- ordered Mg₀.₅Zn₀.₅Al₇ (Amm2): r²SCAN states at the Fermi level per eV per atom of its element (Zn 3d) 0.014, states at the Fermi level per eV per atom of its element (Al 3p) 0.24
- SnAu₉Ca₂ (R3̄m): r²SCAN states at the Fermi level per eV per atom of its element (Ca 3d) 0.23, states at the Fermi level per eV per atom of its element (Au 5d) 0.068, states at the Fermi level per eV per atom of its element (Sn 5s) 0.045, states at the Fermi level per eV per atom of its element (Sn 5p) 0.77
- InAu₈Sb₂ (P1̄): r²SCAN states at the Fermi level per eV per atom of its element (Au 5d) 0.088, states at the Fermi level per eV per atom of its element (In 5s) 0.14, states at the Fermi level per eV per atom of its element (In 5p) 0.34, states at the Fermi level per eV per atom of its element (Sb 5s) 0.083, states at the Fermi level per eV per atom of its element (Sb 5p) 0.44
- Al₂Co₃Y (P6/mmm): r²SCAN states at the Fermi level per eV per atom of its element (Y 4d) 0.36, states at the Fermi level per eV per atom of its element (Co 3d) 0.65, states at the Fermi level per eV per atom of its element (Al 3p) 0.22
- Al₃MnY₃Si₂ (P6̄2m): r²SCAN states at the Fermi level per eV per atom of its element (Y 4d) 0.48, states at the Fermi level per eV per atom of its element (Mn 3d) 0.90, states at the Fermi level per eV per atom of its element (Al 3p) 0.15, states at the Fermi level per eV per atom of its element (Si 3p) 0.15
- SnIn₂Ir₂RuY₃ (Amm2): r²SCAN states at the Fermi level per eV per atom of its element (Sn 5p) 0.50
- ordered LaCu₂In₀.₅Ga₁.₅ (P4̄m2): r²SCAN states at the Fermi level per eV per atom of its element (La 5d) 1.03, states at the Fermi level per eV per atom of its element (La 4f) 0.083, states at the Fermi level per eV per atom of its element (Cu 3d) 0.14, states at the Fermi level per eV per atom of its element (In 5s) 0.042, states at the Fermi level per eV per atom of its element (In 5p) 0.45, states at the Fermi level per eV per atom of its element (Ga 4s) 0.035
- Mn2PaSe6 (C2/m): r²SCAN+rVV10 states at the Fermi level per eV per atom of its element (Mn 3d) 0.44, states at the Fermi level per eV per atom of its element (Pa 6d) 0.17, states at the Fermi level per eV per atom of its element (Pa 5f) 0.60, states at the Fermi level per eV per atom of its element (Se 4p) 0.40
- SrAg9Al2 (I41/amd): r²SCAN states at the Fermi level per eV per atom of its element (Sr 4d) 0.54, states at the Fermi level per eV per atom of its element (Ag 4d) 0.052, states at the Fermi level per eV per atom of its element (Al 3p) 0.66
- CuMgBaAs₂ (I4̄m2): r²SCAN states at the Fermi level per eV per atom of its element (Ba 5d) 0.18, states at the Fermi level per eV per atom of its element (Cu 3d) 0.38, states at the Fermi level per eV per atom of its element (As 4s) 0.009, states at the Fermi level per eV per atom of its element (As 4p) 0.83
- VMn₂Se₆ (C2/m): r²SCAN+rVV10 states at the Fermi level per eV per atom of its element (Mn 3d) 0.096, states at the Fermi level per eV per atom of its element (V 3d) 1.17, states at the Fermi level per eV per atom of its element (Se 4p) 0.27
- Sr4InN (Cmcm): r²SCAN+rVV10 states at the Fermi level per eV per atom of its element (Sr 4d) 0.41, states at the Fermi level per eV per atom of its element (In 5s) 0.012, states at the Fermi level per eV per atom of its element (In 5p) 1.06, states at the Fermi level per eV per atom of its element (N 2p) 0.049
- InAu₄Sc (Cmmm): r²SCAN states at the Fermi level per eV per atom of its element (Sc 3d) 0.78, states at the Fermi level per eV per atom of its element (Au 5d) 0.050, states at the Fermi level per eV per atom of its element (In 5s) 0.077, states at the Fermi level per eV per atom of its element (In 5p) 0.30
- InNi₉Sb₂ (P4/mmm): r²SCAN states at the Fermi level per eV per atom of its element (Ni 3d) 0.39, states at the Fermi level per eV per atom of its element (In 5s) 0.005, states at the Fermi level per eV per atom of its element (In 5p) 0.097, states at the Fermi level per eV per atom of its element (Sb 5s) 0.005, states at the Fermi level per eV per atom of its element (Sb 5p) 0.25
- Pd8Bi4Se (Pmm2): r²SCAN states at the Fermi level per eV per atom of its element (Pd 4d) 0.48, states at the Fermi level per eV per atom of its element (Bi 6s) 0.079, states at the Fermi level per eV per atom of its element (Bi 6p) 0.56, states at the Fermi level per eV per atom of its element (Se 4p) 1.12
- Sn₂La (Cmmm): r²SCAN states at the Fermi level per eV per atom of its element (La 5d) 0.41, states at the Fermi level per eV per atom of its element (La 4f) 0.089, states at the Fermi level per eV per atom of its element (Sn 5s) 0.033, states at the Fermi level per eV per atom of its element (Sn 5p) 0.36
- Al₅Ag₄La₂ (Immm): r²SCAN states at the Fermi level per eV per atom of its element (La 5d) 0.46, states at the Fermi level per eV per atom of its element (La 4f) 0.068, states at the Fermi level per eV per atom of its element (Ag 4d) 0.034, states at the Fermi level per eV per atom of its element (Al 3p) 0.23
- ordered Mg₀.₅Zn₀.₅ (Cmmm): r²SCAN states at the Fermi level per eV per atom of its element (Zn 3d) 0.005
- AlCoY (Pnma): r²SCAN states at the Fermi level per eV per atom of its element (Y 4d) 0.34, states at the Fermi level per eV per atom of its element (Co 3d) 0.51, states at the Fermi level per eV per atom of its element (Al 3p) 0.26
- NpIr2P2 (P4/nmm): r²SCAN states at the Fermi level per eV per atom of its element (Np 6d) 0.24, states at the Fermi level per eV per atom of its element (Np 5f) 0.71, states at the Fermi level per eV per atom of its element (Ir 5d) 0.16, states at the Fermi level per eV per atom of its element (P 3p) 0.099
- Zn₄Zr₃Se (I4/mcm): r²SCAN states at the Fermi level per eV per atom of its element (Zr 4d) 1.25, states at the Fermi level per eV per atom of its element (Zn 3d) 0.022, states at the Fermi level per eV per atom of its element (Se 4p) 0.063
- Zn₃Au₂Ba (C2/m): r²SCAN states at the Fermi level per eV per atom of its element (Ba 5d) 0.55, states at the Fermi level per eV per atom of its element (Au 5d) 0.053, states at the Fermi level per eV per atom of its element (Zn 3d) 0.005
- Th₄Sb₃N₄ (Amm2): r²SCAN states at the Fermi level per eV per atom of its element (Th 6d) 0.042, states at the Fermi level per eV per atom of its element (Th 5f) 0.033, states at the Fermi level per eV per atom of its element (Sb 5s) 0.012, states at the Fermi level per eV per atom of its element (Sb 5p) 0.34, states at the Fermi level per eV per atom of its element (N 2p) 0.017
- CuLa₃O (Pnma): r²SCAN states at the Fermi level per eV per atom of its element (La 5d) 0.79, states at the Fermi level per eV per atom of its element (La 4f) 0.078, states at the Fermi level per eV per atom of its element (Cu 3d) 0.096, states at the Fermi level per eV per atom of its element (O 2p) 0.030